According to LAK, ZrGe2 (Cmcm) has a density of states within about 0.2 eV of the Fermi energy of 0.270 states/eV per atom.